Q: What does scalar-relativistic MP2 give for an isolated neutral P–Ru atom pair (lowest potential curve found, separated-atom asymptote set to zero) (remark: not checked against measurements)?
A: The pair potential V(r) at r = 1.8 Å is -3.790 eV.

Q: What does RPBE ΔSCF on r2SCAN+rVV10 geometries give for a surface Ir atom (bonded to 9 Ir, and to O of the adsorbate; level with the adsorbate-free surface's top heavy atom; one of 2 alike) beside intact adsorbed W(CO)6 on clean Ir(111) (adsorbed at a surface density of 0.98 × 10¹⁴ per cm²) (remark: its lab check passed, but had no case like this; at best metastable, as a reacted form is lower)?
A: The Ir 4f7/2 core-level binding energy relative to EF (calibrated against one experimental peak) is 60.58 eV and the binding energy offset of the iridium 4f7/2 photoemission peak from the substrate's own peak is -0.23 eV.

Task: estimate the LAK on r2SCAN geometries result for a Zn atom (neighbours O at 1.90, 1.94, 2.03 and 2.04 Å; nearest metal In at 2.87 Å; 4.36 Å from the defect) at an O vacancy holding two H (charge +1; as two H on metals; the missing O was bonded to 2 In and 1 Ga; nearest metals Ga at 1.7 Å, In at 2.0 Å, In at 2.4 Å, Ga at 3.3 Å and Zn at 3.9 Å) in low-density amorphous InGaZnO4 (4.75 g/cm³) (remark: a learned potential made the glass; the structure isn't a minimum in HSE06; the isotropic part lacks core polarization; this form is never the stable one in HSE06).
Answer: isotropic ⁶⁷Zn hyperfine coupling constant 11.7 MHz, zinc-67 principal hyperfine parameter A of smallest magnitude 10.6 MHz, intermediate-magnitude ⁶⁷Zn A-tensor principal component 10.8 MHz and largest-magnitude ⁶⁷Zn A-tensor principal component 13.7 MHz

Q: What does transition-state theory on HSE06-D3(BJ)//r2SCAN+rVV10 give for the etch step (*Si)(*SiH)2SiF + HF(g) → (*Si)(*SiH)SiF2 + *SiH2 (HF breaking the Si-Si chain bond) on slab of Si(110) whose top-layer atoms are each capped with one H (1.25 nm² slab model) (remark: r2SCAN+rVV10 missed its lab check on barriers)?
A: The base-10 logarithm of the reaction rate in s⁻¹ per unoccupied site, starting from the gaseous reactant at 1 Torr and 25 °C is -25.3, the base-10 logarithm of the reaction rate in s⁻¹ per unoccupied site, starting from the gaseous reactant at 1 Torr and 250 °C is -13.2, the base-10 logarithm of the reaction rate in s⁻¹ per unoccupied site, starting from the gaseous reactant at 1 Torr and 600 °C is -6.6, the log10(k/s⁻¹) for barrier crossing from the adsorbed state at 25 °C is -20.0 and the log10(k/s⁻¹) for barrier crossing from the adsorbed state at 250 °C is -6.3.